wurtzite Al<sub>0.67</sub>Sc<sub>0.33</sub>N(0001) thin-film capacitor with its top and bottom Mo(110) electrodes shorted together, 8 cation planes thick, ordered alloy with zigzag chains of the rarer cation, bcc Mo strained to fit the film, abrupt single-domain model, with Nb in place of the metal of the electrode's first plane at its top interface by r2SCAN+rVV10 (remark: not checked against measurements; such voltages were far off in lab checks, mostly with the wrong sign) => built-in potential at zero displacement field (top minus bottom electron barrier) -0.22 V
Pca2_1 Hf<sub>0.5</sub>Zr<sub>0.5</sub>O<sub>2</sub>(001) ferroelectric capacitor with RuAl(110) top and bottom electrodes in short circuit, 8 cation planes thick, ordered alloy, CsCl-type RuAl strained to fit the film, abrupt single-domain model, polarization counted from cubic fluorite, with 1/2 H added for each outermost cation at its top interface by PBEsol on r2SCAN+rVV10 geometries (remark: not checked against measurements; such voltages were far off in lab checks, mostly with the wrong sign) => built-in potential at zero displacement field (top minus bottom electron barrier) 0.05 V